Simulation summary

1. monoclinic hafnium(IV) oxide, F–vacancy defect pair (F_O–v_O), O sites: CN = 3 to Hf, d_avg = 2.08 Å, and CN = 3 to Hf, d_avg = 2.08 Å, M = 1 μB (q = +2), 0 μB (q = +1), metastable at q = +1: r2SCAN meta-GGA (remark: the pair isn't bound at some charges; the host also self-traps holes; such energies were too low in their lab check) vertical transition energy for radiative hole capture, initial charge state +1 2.17 eV, vertical excitation energy from the VBM to the defect level, initial charge state +2 4.14 eV